| compound | space group | case | theory | remark | γ_surf [J/m2] |
|---|---|---|---|---|---|
| HfZrNbN3 | Imm2 | (010) surface, 4.5 Å film | PET-MAD-S 1.6 (machine-learned potential) | - | 1.4 |
| MoW5 | Cmmm | (010) slab, thickness t = 13.5 Å | DFT (LDA) | doubtful: it includes the strain energy of another functional's geometry | 3.8 |
| beta-GaN | - | (110) slab, thickness t = 11.1 Å | optB86b-vdW | doubtful: it includes the strain energy of another functional's geometry | 2.1 |
| Ca2N | R-3m | (11-20) surface, 7.1 Å film | WC | doubtful: it includes the strain energy of another functional's geometry | 0.8 |
| Sc4GaN5 | C2/m | (110) slab, thickness t = 11.9 Å | DFT-PBE | doubtful: it includes the strain energy of another functional's geometry | 2.5 |
| rock-salt SnP | - | (001) slab, thickness t = 11.2 Å | revPBE | doubtful: it includes the strain energy of another functional's geometry | 0.3 |
| TaWC | P3m1 | (11-20) slab, thickness t = 6.1 Å | DFT-PBE | doubtful: it includes the strain energy of another functional's geometry | 3.6 |
| Sn5C4Ge | R3m | (11-20) slab, thickness t = 7.5 Å | PET-MAD-S 1.6 (machine-learned potential) | - | 1.2 |